We ran r2SCANh on W3Tm2O12 in Pba2 and found that its energy of formation is -2.8 eV per atom.

We ran r²SCAN on BeNi2Si2 in P-3m1 and found that its density is 5.41 g/cm³, its cohesive energy is 4.96 eV/atom and its states at Fermi level is 0.21 per eV per atom.

We ran r²SCAN on the (111) facet of Ga3Rh in Cmcm and found that its surface energy is 1.1 J/m².

When the (010) facet of VTiSrTl5S8 in P2 is calculated with r2SCAN+rVV10, the surface energy is 0.3 J/m².

When AlGaCu2S4 in I-4 is calculated with r²SCAN, the bulk modulus is 87 GPa.

When Al3Ga2Cu5O10 in R-3m is calculated with r²SCAN, the volume is 10 Å³ per atom.

When the (104) surface of Lu2HfZrAuTl3 in P4mm is calculated with r²SCAN, the surface energy is 1.0 J/m².

We ran Eliashberg theory (on r2SCAN's linear response, with PBEsol's spin-orbit correction) on YTe2 in Immm (spin-orbit: if heavy) and found that its coherence length without defects in r2SCAN, with any correction for spin-orbit coupling is 5590 nm and its product of λ and the phonons' mean square energy in r2SCAN, with any correction for spin-orbit coupling is 59 meV².